Computed values

monoclinic Mg3Ba2H10 (space group #12), holes by r2SCAN with spin–orbit coupling => Seebeck coefficient at 600 K (doping 1e+18 per cm³) 731 μV/K, Seebeck coefficient at 600 K (doping 1e+19 per cm³) 532 μV/K, Seebeck coefficient at 600 K (doping 1e+20 per cm³) 335 μV/K, Seebeck coefficient at 600 K (doping 1e+21 per cm³) 140 μV/K
rhombohedral SnZnSbAs (space group #160) by HSE06 with spin–orbit coupling => undoped conductivity over relaxation time (a, 300 K) 0.017 ×10¹⁸ per Ω m s, undoped conductivity over relaxation time (a, 600 K) 0.41 ×10¹⁸ per Ω m s, undoped conductivity over relaxation time (a, 900 K) 1.6 ×10¹⁸ per Ω m s, undoped conductivity over relaxation time (c, 300 K) 0.0097 ×10¹⁸ per Ω m s, undoped conductivity over relaxation time (c, 600 K) 0.31 ×10¹⁸ per Ω m s, undoped conductivity over relaxation time (c, 900 K) 1.3 ×10¹⁸ per Ω m s
Ca2TiNbO6 (space group P21/m) by r2SCAN+U => highest phonon frequency 796 cm-1, mean phonon frequency 339 cm-1, Debye temperature of the mean phonon frequency 650 K, widest phonon gap 62 cm-1, zero point energy 63.0 meV/atom, isochoric specific heat at 298 K 0.620 J/(g K)
monoclinic tungsten trioxide (WO3) (space group #14), electrons by r2SCAN with spin–orbit coupling => Seebeck coefficient at 600 K (doping 1e+18 per cm³) -649 μV/K, Seebeck coefficient at 600 K (doping 1e+19 per cm³) -451 μV/K, Seebeck coefficient at 600 K (doping 1e+20 per cm³) -255 μV/K, Seebeck coefficient at 600 K (doping 1e+21 per cm³) -85 μV/K
monoclinic Fe2K2Rb4O5 (space group #12) by r2SCAN+U and HSE06 => strongest infrared line 585 cm-1, strongest infrared line's intensity 1192 km/mol, total infrared intensity 4172 km/mol, highest polar longitudinal frequency 706 cm-1
CaGeN2 (space group I-42d), holes by r2SCAN with spin–orbit coupling => Seebeck coefficient at 600 K (doping 1e+18 per cm³) 615 μV/K, Seebeck coefficient at 600 K (doping 1e+19 per cm³) 417 μV/K, Seebeck coefficient at 600 K (doping 1e+20 per cm³) 230 μV/K, Seebeck coefficient at 600 K (doping 1e+21 per cm³) 111 μV/K
rhombohedral Zr5Sc2O13 (space group #146) by r²SCAN (remark: signs depend on the cell's orientation) => piezoelectric stress coefficient (e11) 0.04 C/m², piezoelectric stress coefficient (e14) 0.07 C/m², piezoelectric stress coefficient (e15) 0.07 C/m², piezoelectric stress coefficient (e22) -0.01 C/m², piezoelectric stress coefficient (e31) 0.22 C/m², piezoelectric stress coefficient (e33) 0.73 C/m²
orthorhombic In6Y5La (space group #71) by r²SCAN => superconducting temperature at other mu star (0.10) 0.00 K, superconducting temperature at other mu star (0.16) 0.00 K
VO(OH)2 (space group C2/c), at 300 K by r2SCAN+U+rVV10 => cubic forces at classical thermal displacements percent of harmonic 18, four phonon percent of heat carrying phonons scattering 8, tunnelling percent of conductivity 1
transjordanite (dinickel phosphide) by r²SCAN => superconducting gap 0.15 meV, gap spread 52 %, London penetration depth 63 nm, coherence length 280 nm, Sommerfeld coefficient with phonon enhancement 7.1 mJ/(K² mol of formula units), states of both spins at Fermi level 0.67 per eV per atom
orthorhombic Ti3CaO7 (space group #62) by r²SCAN => rms displacement along one axis at 0 K (Ca) 0.050 Å, rms displacement along one axis at 0 K (Ti) 0.040 Å, rms displacement along one axis at 0 K (O) 0.060 Å
triclinic Ti3HfO8 (space group #2) by r²SCAN => band gap's slope at 300 K (by vibrations at a fixed lattice) -0.88 meV/K, band gap's zero point shift (by vibrations at a fixed lattice) -626 meV, band gap's shift at 300 K (by vibrations at a fixed lattice) -786 meV